{"compound": "Ag₂KS₄Sb", "space_group": "No. 121", "method": "r²SCAN and r²SCAN+rVV10", "remark": "has imaginary modes", "εs": 9.8}
{"compound": "Ni(NO3)2", "space_group": "Pa-3", "method": "r²SCAN+U and HSE06", "εs": 4.8}
{"compound": "TiS₃ (titanium trisulfide)", "space_group": "No. 11", "method": "r²SCAN and r²SCAN+rVV10", "εs": 13.5}
{"compound": "ordered Sn₀.₇₅Ge₀.₂₅O₂", "space_group": "No. 71", "method": "r2SCAN", "εs": 12.5}
{"compound": "AsHgS₃Tl", "space_group": "No. 64", "method": "r²SCAN and r²SCAN+rVV10", "εs": 18.8}
{"compound": "Gd₃Lu₁₃O₂₄", "space_group": "No. 5", "method": "r²SCAN and HSE06", "εs": 12.8}
{"compound": "KInBr3", "space_group": "P-3", "method": "r²SCAN and r²SCAN+rVV10", "εs": 7.2}
{"compound": "Ca₆N₂Te₃", "space_group": "No. 167", "method": "r²SCAN and r²SCAN+rVV10", "εs": 13.8}
{"compound": "AlCr₄CuSe₈", "space_group": "No. 216", "method": "r²SCAN and HSE06", "εs": 11.2}
{"compound": "Cu₂GdO₄", "space_group": "No. 15", "method": "r²SCAN and HSE06", "εs": 12.5}
{"compound": "Mo₂O₂₃P₄Si₄", "space_group": "No. 2", "method": "r²SCAN+U and HSE06", "εs": 5.9}
{"compound": "T2-MgAl2C2", "space_group": "P-3m1", "method": "r2SCAN", "εs": 20.1}
{"compound": "Ga₂O₈SbTa", "space_group": "No. 65", "method": "r2SCAN", "εs": 23.5}
{"compound": "H₄Na₂O₇Te₂", "space_group": "No. 2", "method": "r2SCAN", "εs": 10.0}
{"compound": "Ni₂P₂O₇ (nickel(II) pyrophosphate)", "space_group": "No. 12", "method": "r²SCAN+U and HSE06", "εs": 8.2}
{"compound": "NaYMgWO6", "space_group": "P21", "method": "r2SCAN", "εs": 15.8}
{"compound": "AgF₆RhZn", "space_group": "No. 163", "method": "r2SCAN", "εs": 6.1}
{"compound": "Bi₂InO₆Sc", "space_group": "No. 146", "method": "r2SCAN", "εs": 34.0}
{"compound": "AlCs₆K₃Sb₄", "space_group": "No. 194", "method": "r²SCAN and r²SCAN+rVV10", "εs": 10.6}
{"compound": "RbBe₂(BO₃)F₂ (rubidium beryllium fluoroborate)", "space_group": "No. 155", "method": "r2SCAN", "εs": 4.8}
{"compound": "Sr2Cu2TeSeF2", "space_group": "P4mm", "method": "r2SCAN", "εs": 12.5}
{"compound": "CaMg₅Sb₄", "space_group": "No. 164", "method": "r²SCAN and r²SCAN+rVV10", "εs": 19.9}
{"compound": "CaHf(SO4)3", "space_group": "R3c", "method": "r2SCAN", "εs": 6.6}
{"compound": "crawfordite (CNa₃O₇PSr)", "method": "r2SCAN", "εs": 9.1}